DFT results

[rev-vdW-DF2//r2SCAN+rVV10] a-SiO2 slab with 4.1 surface OH per nm², reaction Ru(tmm)(CO)3 → Ru(tmm)(CO)2* + CO (Ru(tmm)(CO)3 = tricarbonyl(trimethylenemethane)ruthenium) at a full inhibitor layer of acetic acid (bound by AcOH + OH* → C2H3O2* + H2O; 3.4 per nm²), simulation cell cross-section 1.45 nm² (remark: not checked against measurements; from a constrained structure, not a true saddle; one patch of a glass that a learned potential made; the constraint may raise the top; the slab has a lower form): saddle-point energy relative to the isolated reactants = 1.66 eV, activation energy from the adsorbed state = 2.19 eV, transition-state energy difference between the inhibited and uninhibited surfaces (inhibited − uninhibited, each at its best site) = 0.57 eV
[rev-vdW-DF2//r2SCAN+rVV10] amorphous Si3N4 with 4.3×10¹⁴ cm⁻² NH2 and 4.3×10¹⁴ cm⁻² NH, reaction [C5HF6O2]* + Mo(CO)6 → [C5HF6O2]Mo(CO)5* + CO at a full inhibitor layer of hexafluoroacetylacetone (enol) (bound by Hhfac + NH2* → C5HO2F6* + NH3; 1.7 per nm²), less one molecule per cell,, simulation cell cross-section 1.16 nm² (remark: not checked against measurements; its edge-sharing tetrahedra may be unusually reactive; one patch of a glass that a learned potential made; the slab has a lower form): saddle-point energy relative to the isolated reactants = 0.95 eV, activation energy from the adsorbed state = 1.51 eV, final-state energy with products adsorbed, relative to reactants at infinite separation = 0.46 eV, ΔE_rxn (separated reactants → separated products) = 0.66 eV
[optB88-vdW//r2SCAN+rVV10] bare Ru(0001), reaction Ru(EtCp)(dmpd) → C14H19Ru* + H* (by C-H scission; Ru(EtCp)(dmpd) = (2,4-dimethylpentadienyl)(ethylcyclopentadienyl)ruthenium) at a full inhibitor layer of butanal (bound by butanal → C4H7O* + ½ H2; 3.8 per nm²), less one molecule per cell,, 1.57 nm² cell (remark: not checked against measurements): saddle-point energy relative to the isolated reactants = -0.19 eV, activation energy from the adsorbed state = 0.79 eV, transition-state energy difference between the inhibited and uninhibited surfaces (inhibited − uninhibited, each at its best site) = 0.86 eV, final-state energy with products adsorbed, relative to reactants at infinite separation = -0.90 eV